Simulation summary

When HfBr₄ on the hydroxylated (-111) facet of monoclinic-phase HfO₂ bearing both terminal (2.3 nm⁻²) and bridging (2.3 nm⁻²) OH (coverage 0.76 per nm², reacted: split into HfBr3 (on Hf and O) and Br (on Hf), 1 Br-Hf bond opened) is calculated with HSE06-D3//r²SCAN+rVV10 (remark: not checked against measurements; other products may be lower), the reactive adsorption energy from the gas (negative if exothermic) is -3.70 eV.
We ran PBEsol on rescaled r²SCAN geometries on a free-standing (0001) nanofilm (thickness 0.8 nm) of MoP in P-6m2 (5 atomic planes thick, phosphorus outermost on each side) (remark: this method missed its lab check on elements' work functions) and found that its work function is 5.52 eV.
We ran CCSD(T)//ωB97X-D3(BJ) on gaseous CrCl4 (name: chromium tetrachloride) (remark: not checked against measurements; a large triples correction; spin-contaminated) and found that its vertical IP is 10.17 eV and its vertical photodetachment energy of the anion is 4.62 eV.
We ran r²SCAN-D4//ωB97X-D3(BJ) on the exchange reaction NbBr₅(g) + Si₂H₆(g) → NbHBr₄(g) + SiH₃SiH₂Br(g) (remark: not checked against measurements) and found that its reaction enthalpy ΔHr (298 K) is 21.1 kJ mol⁻¹.
We ran r²SCAN-D4/SMD//B3LYP-D4 with no outer waters on the aqueous conversion of [ZrCl(OH)3(H2O)2] (distorted octahedral, singlet) to [ZrCl(OH)3(H2O)3] (capped octahedral, singlet) (water gained or lost referenced to the liquid) (remark: not checked against measurements) and found that its Gibbs energy change under standard-state conditions at 25 °C is 27.0 kJ mol⁻¹.
When a single gas-phase pair of neutral C and Se atoms (lowest unrestricted SCF solution located) is calculated with scalar-relativistic r²SCAN, the mean-square total spin ⟨S²⟩ at a distance of 0.4 Å is 2.00, the mean-square total spin ⟨S²⟩ at a distance of 0.45 Å is 2.00, the mean-square total spin ⟨S²⟩ at a distance of 0.5 Å is 2.00, the mean-square total spin ⟨S²⟩ at a distance of 0.6 Å is 2.00, the mean-square total spin ⟨S²⟩ at a distance of 0.7 Å is 2.00 and the mean-square total spin ⟨S²⟩ at a distance of 0.8 Å is 0.00.
We ran r²SCAN ΔSCF on F on O's site next to P on Si's site in alpha-quartz SiO2 in P3221 (charge -2, atom: P with 2 O at 1.67 Å and 1 Si at 2.44 Å, part of the defect) (remark: such values missed their lab check, which had only other elements) and found that its ΔEB(P 2p) relative to P_Si (q = +1) is -7.38 eV, its initial-state P 2p binding-energy shift with respect to the P_Si defect with charge +1 is -6.72 eV and its P 2p XPS shift due to final-state effects (referenced to phosphorus substituting for silicon in the +1 charge state) is -0.66 eV.
When Si-doped InAs (F-43m, 6.25% of As sites substituted, 1.1×10²¹ cm⁻³) (without spin-orbit coupling, r2SCAN+rVV10 cell size and shape kept as before doping, periodically spaced neutral dopants) is calculated with TASK on r²SCAN geometries (remark: not checked against measurements), the Fermi level position below the valence band maximum is 0.265 eV and the conduction band edge energy measured from the Fermi level is 0.954 eV.
When *BHN(C(CH₃)(NCH₃))(CH₃) → *Me-amd + *BH over Ru(0001) (Me-amd: N,N'-dimethylacetamidinate) is calculated with optB88-vdW//rev-vdW-DF2 (remark: the same calculation in rev-vdW-DF2 missed its lab check), the activation barrier relative to the adsorbed reactant is 1.00 eV.
We ran r²SCAN + SOC on CaPd₂Si₂ in I4/mmm (at the r2SCAN equilibrium geometry) and found that its G/A (ballistic) across (001) is 0.611 ×10¹⁵ S/m², its G/A (ballistic) across (100) is 0.675 ×10¹⁵ S/m², its G/A (ballistic) across (110) is 0.661 ×10¹⁵ S/m², its G/A (ballistic) across (101) is 0.677 ×10¹⁵ S/m² and its G/A (ballistic) across (111) is 0.674 ×10¹⁵ S/m².
When the dissociation of SiCl₃N(C(CH₃)(NCH₃))(CH₃)* into SiCl₂N(C(CH₃)(NCH₃))(CH₃)* and Cl* on the Si-terminated (011) surface of MnP-type RhSi (axes b < a < c) is calculated with r²SCAN+rVV10//rev-vdW-DF2 (remark: the same calculation in rev-vdW-DF2 missed its lab check; the saddle is mainly another motion than the bond's breaking), the TS energy vs. gas-phase reactant is -1.00 eV.
When the gas-phase reaction Mg(EtCp)2 + H2O → Mg(EtCp)(OH) + EtCpH is calculated with transition-state theory on ωB97M-V//PBE0-D3(BJ) (remark: not checked against measurements; the saddle lies below the separated products; the barrier from the reactants' complex may be much higher), the log10 of the effective first-order rate constant in s⁻¹ for 100 Pa of coreactant at 200 °C is 0.5, the log10 of the effective first-order rate constant in s⁻¹ for 100 Pa of coreactant at 300 °C is 0.8 and the log10 of the effective first-order rate constant in s⁻¹ for 100 Pa of coreactant at 400 °C is 1.1.
We ran r²SCAN+rVV10 on a surface O atom (bonded to 2 Ti, and to Hf of the adsorbate; level with the adsorbate-free surface's top heavy atom; one of 2 alike) beside the adsorbed product of the step HfCl4 → HfCl3* + Cl* on clean anatase-TiO₂(101) slab (surface concentration Γ = 0.86 nm⁻²) (remark: the product may have lower forms) and found that its shortest O–Ti bond length is 1.90 angstrom, its maximum O–Ti bond length is 1.97 angstrom and its interatomic distance of the O-Hf bond (substrate to adsorbate) is 2.07 angstrom.
When Ti2P in P-62m (r2SCAN structure) is calculated with PBEsol + Boltzmann transport with a constant mean free path (remark: the same calculation in r2SCAN missed its lab check), the weak-field ordinary Hall coefficient at 295 K with the magnetic field along the a axis is -2.93 ×10⁻¹⁰ m³/C, the low-field ordinary Hall coefficient RH at 295 K for B ∥ c is -4.25 ×10⁻¹⁰ m³/C and the orientationally averaged weak-field ordinary Hall coefficient at 295 K is -3.37 ×10⁻¹⁰ m³/C.
When TiO₂ in the rutile structure with Al on 2 of the Ti sites and 1 O site left vacant in 8 formula units (lowest arrangement found, (101) film strained 50% of the way to the lattice of SnO2, space group P1) is calculated with r²SCAN+rVV10 (remark: not checked against measurements), the effective coordination number (ECN) of titanium is 5.2, the maximum deviation of titanium from its ideal crystallographic position is 0.46 angstrom and the maximum deviation of oxygen from its ideal crystallographic position is 0.29 angstrom.
When the point defect Taᵢ in diamond cubic Si in Fd-3m (N↑ − N↓ equivalent to 1 μB at q = 0 and 0 μB at q = -1) is calculated with DFT-r2SCAN (remark: from an extrapolated curve; such barriers missed their lab check, and real ones can be far lower), the classical hole-capture energy barrier from the crossing of the configuration-coordinate curves, initial charge -1 is 1.83 eV.
When the gas-phase dissociation C2H5I → CH2I + CH3 (parent molecule: iodoethane) is calculated with r²SCAN-D4//ωB97X-D3(BJ) (remark: not checked against measurements), the dissociation energy at 0 K is 3.44 eV.
When the gas-phase reaction NbO(NEtMe)3 → NbO(NEtMe)2 + NEtMe is calculated with ωB97M(2)//PBE0-D3(BJ) (remark: not checked against measurements), the bond dissociation enthalpy (BDE) at 298 K is 355.1 kJ mol⁻¹.
We ran binary-encounter-Bethe (BEB) theory on Hartree-Fock orbitals with an ωB97M-V threshold on gaseous SiFClBr2 (name: dibromochlorofluorosilane) (remark: not checked against measurements) and found that its maximum of the total ionization cross section σ_ion(E) for electron collisions is 13.2 Å² and its electron energy at the peak of the ionisation cross section is 72 eV.
We ran harmonic transition-state theory on optB88-vdW//rev-vdW-DF2 on the elementary step Al(C₂H₅)₃* + RuCl₂(CO)₃* → Al(C₂H₅)₃Cl* + RuCl(CO)₃* on Al-terminated RuAl(100) (remark: the same calculation in rev-vdW-DF2 missed its lab check on barriers; only an estimate, as no saddle converged) and found that its log₁₀(k1/s⁻¹), forward step, per site with θ = 1 for each adsorbed reactant, T = 200 °C is 9.8, its log₁₀(k1/s⁻¹), forward step, per site with θ = 1 for each adsorbed reactant, T = 300 °C is 10.2 and its log₁₀(k1/s⁻¹), forward step, per site with θ = 1 for each adsorbed reactant, T = 400 °C is 10.5.
We ran HSE06 on r²SCAN geometries on an In atom (neighbours O at 2.15, 2.16, 2.20, 2.25, 2.25 and 2.27 Å; nearest metal Zn at 3.02 Å; 3.97 Å from the defect) at interstitial H (charge 0; as H on metal; nearest metals Zn at 1.6 Å, Zn at 1.9 Å, In at 2.4 Å, Zn at 3.1 Å and Zn at 3.2 Å) in non-crystalline In-Zn oxide of metal composition In:Zn = 1:1 (remark: a learned potential made the glass; the structure isn't a minimum in HSE06; this method's Ga and In couplings were 30 to 70% too small in two measured radicals; the isotropic part lacks core polarization; this form is never the stable one in HSE06) and found that its isotropic hyperfine constant A_iso of ¹¹⁵In is -51.2 MHz, its A_min(¹¹⁵In) (hyperfine principal value of smallest magnitude) is -49.9 MHz, its ¹¹⁵In A-tensor principal value (middle by absolute value) is -51.5 MHz and its largest-magnitude principal value of the ¹¹⁵In hyperfine tensor is -52.1 MHz.
When the gas-phase dissociation LaH(NHMe)2⁺ (rearranged) → La(NHMe)2⁺ (rearranged) + H is calculated with ωB97M-V//ωB97X-D3(BJ) (remark: not checked against measurements), the ΔE of dissociation at 0 K is 1.56 eV.
When the band of the antisymmetric deformation of CH3 bonded to Si (6 modes per cell) at the reacting site after the step Si-H* + SiMe3(NMe2) → Si-SiMe3* + HNMe2 on H-terminated Si₀.₅Ge₀.₅(100)-(2×1) (one H per dimer atom) (cell area 1.2 nm²) is calculated with DFT-PBEsol (remark: not checked against measurements; one random arrangement of the alloy; the product may have lower forms), the IR band intensity per simulation cell (electric field along the surface normal) is 7.2 km/mol.
We ran CCSD(T)//ωB97X-D3(BJ) on gaseous SeMe(iPr) (name: isopropyl(methyl)selenium) and found that its vertical IP is 8.18 eV.